First-principles data

When Pnma BiCuS2(100) on P3121 Te(10-10) is calculated with r2SCAN+rVV10, the work of separation per unit area is 0.33 J m-2, the d_min (film–substrate) is 3.21 Å and the dipole potential step across the interface is -0.15 eV.

We ran r2SCAN+rVV10 on a TaN(100) contact to 1L GaS (remark: the sheet didn't stay whole) and found that its W_ad (unrelaxed) is 2.028 J m-2, its sheet-to-surface distance is 2.554 Å, its work function Φ of the contact is 3.096 eV and its vacuum level shift on adding the 2D layer is 1.177 eV.

When the CdxZn1−xO (x = 0.125)/ZnO heterojunction, pseudomorphic on ZnO(10−10) is calculated with HSE06 + SOC, the conduction band offset ΔE_c (positive if lower in the first layer) is 0.269 eV, the calculated energy gap of the first layer is 2.148 eV and the calculated energy gap of the second layer is 2.471 eV.

We ran r2SCAN+rVV10 on a TaSb2(001) [C2/m]/PtSn2(110) [Fm-3m] junction and found that its work of separation per unit area is 1.94 J m-2, its d_min (film–substrate) is 2.71 Å and its contact potential difference (CPD) is -0.68 eV.

We ran r2SCAN+rVV10 on a bilayer of Nb3SiTe6 (remark: this method failed a lab check: work of separation) and found that its separation energy per unit area is 0.367 J m-2.

We ran r2SCAN+rVV10 on an YRh2(111) [Fd-3m]/TeO2(100) [P41212] junction and found that its d_min (film–substrate) is 2.09 Å and its dipole potential step across the interface is -2.03 eV.

We ran r2SCAN+rVV10 with HSE06 band edges on a BN(100) [F-43m]/Al2O3(11-23) [R-3c] stack and found that its valence band offset ΔE_v (positive if lower in the substrate) is 2.81 eV and its conduction band offset ΔE_c (positive if lower in the substrate) is 0.41 eV.

We ran r2SCAN on a Ti3Ta/amorphous HfO2 stack (remark: a learned potential made the glass) and found that its vacuum work function of the separated metal slab is 3.635 eV and its W_sep (unrelaxed) is 3.804 J m-2.

When an YPt2 contact on Si(111) is calculated with r2SCAN, the γ_int is -0.77 J m-2.

We ran r2SCAN+rVV10 on P-3m1 CaI2(0001) on R-3m Bi2Te3(0001) and found that its work of separation per unit area is 0.21 J m-2, its d_min (film–substrate) is 4.20 Å and its dipole potential step across the interface is -0.12 eV.

When P21/c XeF4(10-2) on I41/amd TiO2(112) is calculated with r2SCAN+rVV10, the work of separation per unit area is 1.06 J m-2, the d_min (film–substrate) is 1.81 Å and the dipole potential step across the interface is 0.62 eV.

When a Hf2Ga3 contact on GaN(000-1) is calculated with r2SCAN, the γ_int is 0.53 J m-2.

We ran r2SCAN+rVV10 with HSE06 band edges on P63/mmc Zr(0001) on F-43m GaP(110) (remark: this method failed a lab check: a barrier's change between two metals on one substrate) and found that its electron Schottky barrier is 1.15 eV and its hole Schottky barrier is 1.06 eV.

We ran r2SCAN+rVV10 with HSE06 band edges on Ia-3 In2O3(110) on P213 RuGe(110) and found that its valence band offset ΔE_v (positive if lower in the substrate) is -2.83 eV and its conduction band offset ΔE_c (positive if lower in the substrate) is -0.78 eV.

When a TeO3(10-11) [R-3c]/MgTa2O6(100) [P42/mnm] junction is calculated with r2SCAN+rVV10, the work of separation per unit area is 2.37 J m-2, the d_min (film–substrate) is 1.89 Å and the dipole potential step across the interface is 1.59 eV.

When H_i at the TiN(111)/GaN(10-10) interface (3.03 × 10¹⁴ atoms per square centimeter) is calculated with r2SCAN (remark: the contact is strongly strained; the reference site may not be converged; a lone dopant may differ; an idealized interface; this method failed its lab check on Si and Ge), the E_seg (relative to bulk GaN) is -4.19 eV, the E_seg (relative to bulk TiN) is -3.43 eV and the impurity energy difference (TiN bulk minus GaN bulk) is -0.77 eV.

When a Rh2P contact on Ge(100) is calculated with r2SCAN, the γ_int is 0.78 J m-2.

When a Zr3AlN(001) [Cmcm]/RbLuS2(0001) [R-3m] junction is calculated with r2SCAN+rVV10, the d_min (film–substrate) is 3.79 Å and the dipole potential step across the interface is 2.35 eV.

When 4H-SiC covered by amorphous Zr0.6Sc0.4O1.8 is calculated with r2SCAN with hybrid band edges (remark: a learned potential made the glass; this method failed a lab check: barrier for electrons), the conduction-band offset ΔE_c (insulator relative to the semiconductor) is 0.436 eV.

We ran r2SCAN+rVV10 with HSE06 band edges on a BaAgP(10-12) [P63/mmc]/InAs(110) [F-43m] stack and found that its valence band offset ΔE_v (positive if lower in the substrate) is 0.55 eV and its conduction band offset ΔE_c (positive if lower in the substrate) is 1.00 eV.

When crystalline NbTiC2 on amorphous ZrO2 is calculated with r2SCAN (remark: a learned potential made the glass; this method failed its lab check), the EWF is 4.015 eV.

We ran r2SCAN+rVV10 on a Pt(110) [Fm-3m]/AgInTe2(110) [I-42d] junction (remark: this method failed a lab check: work of separation) and found that its work of separation per unit area is 2.35 J m-2.

We ran r2SCAN on a Zn contact on ZnTe(110) and found that its γ_int is 0.67 J m-2.

When Mo0.75W0.25S2 on PtSe2 is calculated with r2SCAN+rVV10 with HSE06 band edges (remark: this method failed a lab check: barrier for holes), the valence band offset ΔE_v (positive if lower in the top layer) is 0.253 eV.

When Pt(111) deposited on MgO(001) is calculated with r2SCAN+rVV10, the separation between the metal and substrate slabs is 2.54 Å.

When a ZrN(100) contact to 1L SnSe is calculated with r2SCAN+rVV10 (remark: the sheet didn't stay whole), the W_ad (unrelaxed) is 1.353 J m-2, the sheet-to-surface distance is 2.888 Å, the work function Φ of the contact is 2.249 eV and the vacuum level shift on adding the 2D layer is 1.225 eV.

We ran r2SCAN+rVV10 with dielectric-dependent hybrid r2SCAN band edges on F-43m AlAs(110) on I-42d ZnGeAs2(110) (remark: not checked against measurements) and found that its valence band offset ΔE_v (positive if lower in the substrate) is -0.76 eV and its conduction band offset ΔE_c (positive if lower in the substrate) is 0.51 eV.

We ran r2SCAN on amorphous Si0.7B0.3O1.35N0.34 on GaAs (remark: a learned potential made the glass; this method failed its lab check) and found that its density of the dielectric is 2.200 g cm⁻³ and its relative permittivity of the insulating film at optical frequencies is 2.382.

When an YP(100) [Fm-3m]/PbBi2S4(001) [Pnma] junction is calculated with r2SCAN+rVV10 (remark: this method failed a lab check: work of separation), the work of separation per unit area is 0.94 J m-2.

We ran r2SCAN with hybrid band edges on Si covered by amorphous Y0.6Al0.4O0.91N0.39 (remark: a learned potential made the glass; this method failed its lab check) and found that its conduction-band offset ΔE_c (insulator relative to the semiconductor) is 1.433 eV and its valence-band offset ΔE_v (hole barrier) is 1.738 eV.

We ran r2SCAN+rVV10 with HSE06 band edges on a PtGe2(110) [Pnnm] contact to InP(110) [F-43m] (remark: this method failed a lab check: a barrier's change between two metals on one substrate) and found that its electron Schottky barrier is 0.39 eV and its hole Schottky barrier is 0.99 eV.

When GaN covered by amorphous La0.9Ga0.1O1.5 is calculated with dielectric-dependent PBE0 (remark: a learned potential made the glass), the calculated dielectric film band gap (E_g) is 5.210 eV.